## A15 V3Pt (space group Pm-3n)
PBEsol results
remark: doubtful
EPC constant λ: 1.179
electron mean free path at room temperature: 0.951 nm